Formula, Space group, Case, Theory, Remark, Result
gaseous HI, -, name: hydrogen iodide, binary-encounter-Bethe (BEB) theory on G0W0 levels//ωB97X-D3(BJ), not checked against measurements, electron energy at the ionization cross section maximum 54 eV
β-Si₃N₄(0001) with surface densities of 6.0 nm⁻² for NH₂ and 6.0 nm⁻² for NH, -, "band of the rock of NH2 bonded to Si (one mode per cell) at the reacting site after the step N-H* + HfCl4 → N-HfCl3* + HCl, 1.5 nm² supercell", PBEsol, "not checked against measurements; the product may have lower forms; less sure, as it couples to atoms that were held; rough, from few k-points", IR band intensity per simulation cell (sum over both field directions parallel to the surface) 280 km/mol
bare Si₀.₅Ge₀.₅(100)-p(2×2) with asymmetric dimers, -, "one impact of a neutral 35 eV Ar atom, at normal incidence, lateral offsets 0.80 Å from Ge at the top and 1.81 Å from Ge 1.5 Å down from the top, surface at 0 K", r2SCAN+rVV10 on r2SCAN geometries, "not checked against measurements; not converged with the k-mesh; one trajectory, not a mean", E_final − E_initial (relaxed slab + outgoing species at rest vs. untouched slab + free projectile) 3.61 eV
rutile GeO2, P42/mnm, "Cu on Ge's site, charge +1, spin 2, about C2v symmetry, nucleus: O with 2 Ge at 1.83 to 1.87 Å and 1 Cu at 1.90 Å, 1.9 Å from the atom with the most spin, mean of 2 alike", r2SCAN on HSE06 geometries, not a gapped ground state in this method, quadrupolar coupling constant χ of oxygen-17 7.89 MHz; Voronoi atomic spin population ρ 0.167 electrons
4-atom cobalt nucleus on the clean monoclinic WO₃(001) surface, -, lowest-energy flat-lying configuration, r2SCAN+rVV10, -, minimum Co–Co distance within the cluster 2.17 Å; shortest bond length to surface O 1.83 Å; net Bader charge of the cluster 2.08 e; net Hirshfeld spin moment of the cluster 8.6 μ_B; cluster–substrate binding energy excluding the relaxation of the detached cluster (positive = bound) 7.36 eV
"α-In₂Se₃-type monolayer Ga₂SSe₂ (Se-Ga-S-Ga-Se, bottom to top)", -, "in a form with sixfold metals and the middle anion centred (AbCaB), on its own relaxed lattice", PBEsol, not checked against measurements, energy relative to the polar phase 447.79 meV per 5-atom cell
amorphous phase of In-Ga-Zn-O with 3:2:1 cation stoichiometry, -, "O atom (bonded to 1 In, 1 Ga and 1 Zn; 2.71 Å from the defect) at an O vacancy holding one H (charge -1; as H on metal; the missing O was bonded to 2 In and 2 Ga; nearest metals Ga at 1.6 Å, In at 2.1 Å, Ga at 2.2 Å, In at 2.8 Å and Zn at 3.4 Å)", LAK on r2SCAN geometries, "such values missed their lab check; a learned potential made the glass; it may ionize in a larger cell; metals trap two of the electrons, and in HSE06 such forms are almost never as stable as charge +1", ¹⁷O quadrupole coupling constant (C_Q) 5.70 MHz
monoclinic HfO2, P21/c, "Lu on Hf's site next to Sn on Hf's site, charge +1, spin 1, about C1 symmetry, nucleus: Sn with 6 O at 2.00 to 2.14 Å, part of the defect, 4.49 Å from the atom with the most spin", HSE06, -, Voronoi atomic spin population ρ -0.007 electrons; s contribution to the site's PAW-sphere spin magnetisation -0.003 electrons; l = 1 component of the spin population in the atom's PAW sphere -0.006 electrons; d-orbital spin population in the atom's PAW sphere -0.002 electrons
Al1 Sc1, Pm-3m, "Nb_Sc defect, chemical potentials bounded by the elemental phases or spontaneous vacancy formation, competing compounds not considered", RPBE on r2SCAN geometries, not checked against measurements, "solution energy of Nb under Sc-rich conditions, relative to bulk Nb 1.03 eV; solution energy of Nb under Al-rich conditions, relative to bulk Nb 0.17 eV"
ordered Ga₀.₈₇₅Al₀.₁₂₅As, F-43m, "La_Ga defect, ordered alloy, Wyckoff position 4a, neighbors: 4 As, mean distance 2.46 Å, optimal growth conditions for incorporation on this site, element-referenced chemical potentials La: -2.77 eV, Ga: -0.02 eV", r2SCAN with HSE06 band edges, not converged with the cell's size; not checked against measurements, formation energy at the VBM for charge state +2 3.29 eV; formation energy at the VBM for charge state 0 2.95 eV; defect formation energy with EF halfway between the VBM and CBM 2.95 eV
niobium diboride, P6/mmm, "Y diffusion by exchange with a vacancy, on the Nb sublattice, in a pair with one Nb vacancy", optB86b-vdW on r2SCAN geometries, not checked against measurements; activation energies built on it missed their lab check, "barrier to migration parallel to the (001) plane 5.98 eV; upper bound on the migration barrier for three-dimensional diffusion 9.80 eV; highest transition-state energy among the impurity hops, referenced to the ground-state impurity–vacancy complex 5.31 eV"
diamond cubic Si, Fd-3m, "Ge on Si's site next to N on Si's site, net spin 1 μB at charge 0 and 0 μB at charge -1", HSE06 + one-dimensional multiphonon theory, "such values missed their lab check badly, and real capture can be far faster", "direct MPE electron capture cross section at 300 K (initial charge 0) 5.4e-14 cm²; direct MPE electron capture cross section at 150 K (initial charge 0) 9.5e-14 cm²; direct MPE electron capture cross section at 450 K (initial charge 0) 3.8e-14 cm²; electron trapping coefficient at 300 K via direct multiphonon emission, trap charge state 0 prior to capture 1.1e-06 cm³/s; activation energy of the electron capture cross-section near 300 K, charge state 0 -0.02 eV"